First-principles data

We ran HSE06 on Sc2S (P-3m1) (+3.6% uniaxial strain along [1-100]) (remark: without LO-TO splitting) and found that its highest-frequency Γ mode without LO–TO splitting is 334 cm^-1.
When ordered In0.5Ga0.5P (P3m1) ([1-100] axis strained uniaxially by -1.5%) is calculated with PBEsol on HSE06 bands with spin–orbit coupling, the directionally averaged electron mobility at room temperature is 2274 cm² V⁻¹ s⁻¹, the longitudinal electron mobility (parallel to stress, 300 K) is 2441 cm² V⁻¹ s⁻¹, the mean transverse electron mobility (⊥ to the loading axis, 300 K) is 2191 cm² V⁻¹ s⁻¹, the direction-averaged hole drift mobility at room temperature is 260.5 cm² V⁻¹ s⁻¹, the 300 K mobility of holes in the loading direction is 522.5 cm² V⁻¹ s⁻¹ and the 300 K mobility of holes averaged over directions perpendicular to the stress is 129.6 cm² V⁻¹ s⁻¹. As measured, In0.5Ga0.5P (alloy, F-43m) has an electron mobility of 3000 cm²/(V s) (2e+15 carriers per cm³, 300 K, undoped, n-type) and a hole mobility of 40 cm²/(V s) (1e+18 carriers per cm³, 300 K, p-type, Zn-doped).
When BaCaIrAgN (Imma) (biaxial ε_∥ = -1%, (001) plane) is calculated with r2SCAN+SOC, the D(E) averaged from about 0.2 eV below to about 0.2 eV above E_F is 0.432 states/eV per atom.
When SrCa2TeO6 (R-3) is calculated with optPBE-vdW (remark: without LO-TO splitting), the highest-frequency Γ mode without LO–TO splitting is 665 cm^-1.
When Ti2AlN (P63/mmc) is calculated with PBEsol, the intrinsic resistivity at 300 K is 17.9 μΩ·cm. Experiment gives it a resistivity of 34.3 μΩ cm (211 MAX phase, 300 K, sample b, residual resistivity ratio 2.8).
When MgZrZnSn (Pmmm) is calculated with PET-MAD-S 1.6 (machine-learned potential) (remark: without LO-TO splitting), the highest-frequency Γ mode without LO–TO splitting is 289 cm^-1.
We ran PBEsol on RbNaS (P-6m2) (remark: without LO-TO splitting) and found that its highest-frequency Γ mode without LO–TO splitting is 260 cm^-1.
When Cs2HgSe (Fm-3m) is calculated with PET-MAD-S 1.6 (machine-learned potential), the lowest q = 0 optical phonon frequency ν_opt (minus sign if imaginary) is 36.41 cm^-1.
When KNa2AuO2 (Pnnm) is calculated with N12, the lowest q = 0 optical phonon frequency ν_opt (minus sign if imaginary) is 56.62 cm^-1.
When ordered Sc3Au2Al0.5In0.5 (I4/mmm) is calculated with r²SCAN, the ρ is 8.326 g/cc, the mean distance to the closest neighbouring atom is 2.907 Å, the length of lattice vector a is 4.821 Å, the c lattice constant is 20.58 Å and the mean bond length between the Au site and its 8 nearest neighbours is 2.930 Å.
We ran rMS-RPBEl on RbKAu4P2 (I-4) (remark: doubtful: it relaxed to a cell whose proportions differ from the given one's by over 8%) and found that its formation energy per atom is -0.42 eV atom⁻¹.
We ran LDA on CaAl2As2 (R-3m) and found that its mean atomic volume is 22.3 Å3/atom.